DFT results

transition-state theory on rev-vdW-DF2//r²SCAN+rVV10 gives the reaction N-H* + HfCl4 → N-HfCl3* + HCl on a-Si3N4 with 4.3 NH2/nm² and 4.3 NH/nm² (1.16 nm² cell, gas at 10 Pa) (remark: this method missed its lab check on sticking probabilities; its edge-sharing tetrahedra may be unusually reactive; one patch of a glass that a learned potential made; the slab has a lower form) a log10 of the net rate per site in s⁻¹, ignoring competing reactions (150 °C) of 3.1, a log10 of the net rate per site in s⁻¹, ignoring competing reactions (250 °C) of 4.1, a log10 of the net rate per site in s⁻¹, ignoring competing reactions (350 °C) of 4.1 and a log10 of the net rate per site in s⁻¹, ignoring competing reactions (450 °C) of 4.0.

transition-state theory on ωB97M-V//r²SCAN+rVV10 gives the reaction O-[C8H11O2Si]* + Hf(NMe2)4 → O-Hf(NMe2)3* + [C8H11O2Si]NMe2* (Hf(NMe2)4 = tetrakis(dimethylamido)hafnium) at a full inhibitor layer of trimethoxy(phenyl)silane (bound by SiPh(OMe)3 + H* → SiC8H11O2* + CH4O; 2.5 per nm²) on amorphous HfO2 surface bearing 6.7 OH groups per nm² (1.19 nm² cell, gas at 10 Pa) (remark: not checked against measurements; from a constrained structure, not a true saddle; one patch of a glass that a learned potential made; the final products' energy is unknown; with estimated vibrations) a log10 of the net rate per site in s⁻¹, ignoring competing reactions (150 °C) of -46.7, a log10 of the net rate per site in s⁻¹, ignoring competing reactions (250 °C) of -39.2 and a log10 of the net rate per site in s⁻¹, ignoring competing reactions (350 °C) of -34.2.

transition-state theory on rev-vdW-DF2//r²SCAN+rVV10 gives the reaction TiCl4 → TiCl3* + Cl* at a full inhibitor layer of acetic acid (bound by AcOH → C2H3O2* + ½ H2; 7.6 per nm²), less one molecule per cell, on bare Ru(0001) (1.57 nm² cell, gas at 10 Pa) (remark: not checked against measurements; from a constrained structure, not a true saddle; includes a rearrangement of the surface; the product can fall back, so it assumes a further step that takes 1 s; the top may be a constrained point on the way into the layer; with estimated vibrations) a log10 of the net rate per site in s⁻¹, ignoring competing reactions (150 °C) of -7.3, a log10 of the net rate per site in s⁻¹, ignoring competing reactions (250 °C) of -8.3 and a log10 of the net rate per site in s⁻¹, ignoring competing reactions (350 °C) of -9.0.

transition-state theory on r²SCAN+rVV10 gives the reaction O-H* + Hf(NMe2)4 → O-Hf(NMe2)3* + HNMe2 (Hf(NMe2)4 = tetrakis(dimethylamido)hafnium) at a full inhibitor layer of trimethoxy(phenyl)silane (bound by SiPh(OMe)3 + H* → SiC8H11O2* + CH4O; 2.1 per nm²) on amorphous SiO2 surface bearing 4.1 OH groups per nm² (1.45 nm² cell, gas at 10 Pa) (remark: not checked against measurements; one patch of a glass that a learned potential made; the slab has a lower form; the top may be a constrained point on the way into the layer; with estimated vibrations) a log10 of the net rate per site in s⁻¹, ignoring competing reactions (150 °C) of -3.8, a log10 of the net rate per site in s⁻¹, ignoring competing reactions (250 °C) of -4.4 and a log10 of the net rate per site in s⁻¹, ignoring competing reactions (350 °C) of -4.8.

transition-state theory on optB88-vdW//r²SCAN+rVV10 predicts that the reaction Mo(CO)6 → Mo(CO)5* + CO at a full inhibitor layer of pivalic acid (bound by tBuCOOH + OH* → C5H9O2* + H2O; 3.6 per nm²) on amorphous Al2O3 surface bearing 7.2 OH groups per nm² (1.11 nm² cell, gas at 10 Pa) (remark: not checked against measurements; from a constrained structure, not a true saddle; one patch of a glass that a learned potential made; the final products' energy is unknown; the slab has a lower form; with estimated vibrations) has a log10 of the net rate per site in s⁻¹, ignoring competing reactions (150 °C) of -67.3, a log10 of the net rate per site in s⁻¹, ignoring competing reactions (250 °C) of -54.5 and a log10 of the net rate per site in s⁻¹, ignoring competing reactions (350 °C) of -45.8.

transition-state theory on rev-vdW-DF2//r²SCAN+rVV10 predicts that the reaction nPrCOOH → C4H7O* + O* + H* (in which further bonds part too; nPrCOOH = butanoic acid) on clean (110) facet of Mo (1.12 nm² cell, gas at 10 Pa) (remark: this method missed its lab check on sticking probabilities; other bonds change too) has a log10 of the net rate per site in s⁻¹, ignoring competing reactions (150 °C) of 4.4, a log10 of the net rate per site in s⁻¹, ignoring competing reactions (250 °C) of 4.4, a log10 of the net rate per site in s⁻¹, ignoring competing reactions (350 °C) of 4.4 and a log10 of the net rate per site in s⁻¹, ignoring competing reactions (450 °C) of 4.3.

transition-state theory on HSE06-D3(BJ)//r²SCAN+rVV10 predicts that the reaction O-H* + Hf(NMe2)4 → O-Hf(NMe2)3* + HNMe2 (Hf(NMe2)4 = tetrakis(dimethylamido)hafnium) at a full inhibitor layer of butanethiol (bound by BuSH + OH* → C4H9S* + H2O; 2.7 per nm²), less one molecule per cell, on amorphous TiO2 surface bearing 4.1 OH groups per nm² (1.46 nm² cell, gas at 10 Pa) (remark: not checked against measurements; from a constrained structure, not a true saddle; one patch of a glass that a learned potential made; the true top may be higher; with estimated vibrations) has a log10 of the net rate per site in s⁻¹, ignoring competing reactions (150 °C) of 4.1, a log10 of the net rate per site in s⁻¹, ignoring competing reactions (250 °C) of 4.1 and a log10 of the net rate per site in s⁻¹, ignoring competing reactions (350 °C) of 4.0.

transition-state theory on optB88-vdW//r²SCAN+rVV10 gives the reaction O-H* + TiCl4 → O-TiCl3* + HCl on TiN(111) with a full monolayer of O at the next-layer N lattice sites and 1/3 ML H bonded to O (0.93 nm² cell, gas at 10 Pa) (remark: r2SCAN+rVV10 missed its lab check on sticking probabilities; a structure isn't fully relaxed) a log10 of the net rate per site in s⁻¹, ignoring competing reactions (150 °C) of 4.2, a log10 of the net rate per site in s⁻¹, ignoring competing reactions (250 °C) of 4.0, a log10 of the net rate per site in s⁻¹, ignoring competing reactions (350 °C) of 3.6 and a log10 of the net rate per site in s⁻¹, ignoring competing reactions (450 °C) of 3.2.